Computed values

| Compound | Symmetry | Functional | Remark | ΔE_mix vs. Cm Zn2SSe and Cm Zn2TeSe [meV per atom] |
|---|---|---|---|---|
| SSe2TeZn4 | Cm | PBE+U | doubtful: it includes the strain energy of another functional's geometry | 22.34 |